r2SCAN gives the (100) surface of MgTaCoIr in F-43m (ending in MgTa over CoIr) a work function of 4.0 eV. HSE06 gives interstitial Be (Be_i) in orthorhombic beryllium silicon nitride in Pna21, #33 (remark: further charges may be stable) a transition level above valence band (+2/+1) of 4.03 eV, a transition level below conduction band (+2/+1) of 2.48 eV, a transition level above valence band (+1/0) of 4.44 eV and a transition level below conduction band (+1/0) of 2.06 eV. RPA+ on HSE06's orbitals gives Si migration by the vacancy mechanism in AlAs (zinc-blende, on Al's site, paired with a vacancy of Al, charge -2) (remark: this method missed its lab check) a migration barrier (in all three dimensions) of 2.43 eV. r2SCAN+rVV10 gives Sb2Si3O9 in P63/m a layer electron affinity of 1.19 eV, a layer thickness between outermost nuclei of 4.63 Å, a layer strain when freed of 1.7 %, a layer spacing in the crystal of 4.57 Å and a shortest contact between layers of 2.83 Å.